First-principles data

crystal; symmetry; method; remark; mixing enthalpy with respect to P3m1 IrSCl and P3m1 IrOCl [meV/atom]
Ir4SO3Cl4; P3m1; rVV10; doubtful: the cell and its end members may not have kept one structure; 13.77
Ir2SOCl2; Pm; N12; doubtful: it includes the strain energy of another functional's geometry; -2.775